DFT results

amorphous In-Ga oxide (In:Ga = 1:5), O atom (neighbours Ga at 1.77 Å (which has 4 O), Ga at 1.82 Å (3 O); 2.96 Å from the defect) at an O vacancy (charge 0; the missing O was bonded to 3 Ga; nearest metals Ga at 1.5 Å, Ga at 1.5 Å, Ga at 3.4 Å, Ga at 3.7 Å and Ga at 3.7 Å), 1 eV broadening, energy scale calibrated to ZnO's measured peak; r2SCAN with half a core hole (remark: such values missed their lab check; a learned potential made the glass; includes a lasting rearrangement of the glass); X-ray absorption peak energy E_p (O K edge, 5th of 5 peaks) 546.3 eV
amorphous indium gallium zinc oxide with an atomic ratio of In:Ga:Zn = 3:1:1, O atom (neighbours Ga at 1.91 Å (which has 5 O), In at 2.07 Å (5 O), In at 2.15 Å (6 O)), defect-free, melt-quenched sample 5, broadened by 1 eV, energy scale aligned to the experimental peak of ZnO; LAK with a full core hole on r2SCAN geometries (remark: such values missed their lab check; a learned potential made the glass); X-ray absorption peak energy E_p (O K edge, 5th of 5 peaks) 543.0 eV